crystal  space group  case  functional  distance of the struck atom from its site (at 58.34 fs) [Å]  distance of the struck atom from its site (at 91.8 fs) [Å]  distance of the struck atom from its site (at 133.47 fs) [Å]  distance of the struck atom from its site (at 200.97 fs) [Å]  distance of the struck atom from its site (at 298.44 fs) [Å]  distance of the struck atom from its site (at 447.39 fs) [Å]
Ge  Fd$\bar{3}$m  primary Ge recoil, primary knock-on atom with 4 bonds to Ge, given 14.3 eV of kinetic energy along [-1 -0.32 -0.49], 54° from head-on with a bonded neighbor, aimed 0.6 Å wide of the Ge atom 4.7 Å ahead, one 144-atom simulation at 0 K  r²SCAN molecular dynamics  2.82  3.39  3.82  4.36  5.09  4.88